Calculated properties

wurtzite AlN (space group P63mc), B on Al's site next to Li on Al's site, charge 0, spin 1, about C1 symmetry, nucleus: Al with 4 N at 1.87 to 1.91 Å, 3.03 Å from the atom with the most spin by r2SCAN on HSE06 geometries (remark: the isotropic part lacks core polarization) -> isotropic component of the aluminum-27 hyperfine interaction -12.9 MHz, ²⁷Al anisotropic hyperfine constant b (A∥ = a + 2b) 0.42 MHz
monoclinic gallium oxide, defect pair of titanium replacing gallium and a vacancy on the gallium sublattice, charge +1, spin 1/2, on the Ga site with 4 O at a mean 1.84 Å and the Ga site with 4 O at a mean 1.84 Å, about C2 symmetry, nucleus: O with 2 Ga at 1.87 to 2.03 Å and 1 Ti at 2.05 Å, 3.15 Å from the atom with the most spin, mean of 2 alike by r2SCAN on HSE06 geometries (remark: the ground state is unsure; may be spin-contaminated) -> ¹⁷O quadrupole coupling constant -5.33 MHz, site spin magnetisation (Voronoi-cell integration) -0.476 electrons
silicon carbide (space group P6$_3$mc), knocked-on carbon atom, primary knock-on atom with 4 bonds to silicon on one of the crystallographically distinct 4H sites, supercell of 192 atoms at 0 K, launched in the [0.45 0.55 -1 0.12] direction, 26° from head-on to a bonded atom, along a line missing the carbon atom 3.0 Å ahead by 0.8 Å by r2SCAN molecular dynamics (remark: not checked against measurements) -> E$_{stored}$ (relaxed defects, E$_{PKA}$ = 51.4 eV) 9.23 eV
alpha-alumina (space group R-3c), defect pair of fluorine replacing oxygen and zirconium replacing aluminum, charge -1, spin 1/2, about C1 symmetry, nucleus: Al with 5 O at 1.81 to 2.06 Å, 2.67 Å from the atom with the most spin by r2SCAN on HSE06 geometries -> ²⁷Al quadrupolar coupling constant -10.1 MHz, site spin magnetisation (Voronoi-cell integration) 0.086 electrons